First-principles data

1. VWSe$_{4}$ (#187): rSCAN density of electronic states g(E) within roughly 0.2 eV on either side of the Fermi level 0.098 states/eV per atom, spin polarization around the Fermi energy -46.10 %, maximum spin magnetic moment on a single atom 1.034 Bohr magnetons
2. In$_{8}$GeSiO$_{16}$ (#2), 6 GPa: PW91 computed energy band gap 1.30 eV
3. orthorhombic tridymite (SiO2) (C2221), +0.8% uniaxial strain along [100]: DFT (r2SCAN) E$_{strained}$ − E$_{unstrained}$ 0.167 meV atom⁻¹, uniaxial stress (tension positive) 0.450 GPa
4. Ba$_{2}$ZrTiO$_{6}$ (#38), biaxial ε$_{∥}$ = +3%, (001) plane: DFT-PBE electron effective mass m* 1.47 m₀
5. Ni$_{4}$GeSi$_{3}$ (#146): DFT-PBE cell volume per atom 12.0 Å^3/atom
6. C40 TaSi2 (P6422), -2.25% biaxial strain in the (11-20) plane: DFT (LDA) density of electronic states g(E) within roughly 0.2 eV on either side of the Fermi level 0.317 states/eV per atom
7. Y$_{5}$ScTa$_{2}$O$_{14}$ (#12): DFT-PBEsol calculated density 6.416 g/cm^3, mean NN distance 2.078 Å, lattice constant a 7.236 Å, unit cell dimension b 10.47 Å, cell length c 7.350 Å, conventional-cell β 90.10 °
8. Li4SrTe2Br2 (P4/mmm): SevenNet-0+D3(BJ) (machine-learned potential) min. optical phonon freq. at Γ (imag. as negative) 21.19 cm⁻¹